formula; space group; case; method; remark; result
ScAl; #221; F hopping between interstitial positions; r2SCAN+rVV10 on rescaled r2SCAN geometries; not checked against measurements; "3D migration energy barrier E_m without zero-point correction 1.09 eV; E_m for 3D diffusion (incl. r2SCAN ZPE) 1.10 eV"
InGaZnO4; P2/m; F on O's site next to interstitial F, Ga and Zn ordered in rows, charge +1, spin 1/2, on the O site with 2 Ga and 2 Zn at a mean 1.99 Å, about C1 symmetry, nucleus: F with 1 Ga at 1.83 Å, part of the defect, 4.05 Å from the atom with the most spin; r2SCAN on HSE06 geometries; -; integrated spin magnetization in the atom's Voronoi volume 0.001 electrons
cyclo[CH2CH2CH2CH2CH2] adsorbate on the Al-terminated θ-CuAl2(001) facet; -; -; RPBE//rev-vdW-DF2; the same calculation in rev-vdW-DF2 missed its lab check; "binding energy to the surface (negative if bound) 0.17 eV; ΔE_f [CH4(g)/H2(g) reference] 4.27 eV"
reaction of H2O2 with GeCl(OH)2–OGeH3 (model compound for GeO2) in water that cleaves the Ge–O linkage but not the reagent's O–O bond; -; 3 additional explicit water molecules, 1 M etchant, associative mechanism; PBE0-D3(BJ)/SMD//B3LYP-D4; "this method missed its lab check; the change with temperature is unreliable"; log₁₀(k_TST/s⁻¹) per bond (80 °C, [etchant] = 1 M) 3.7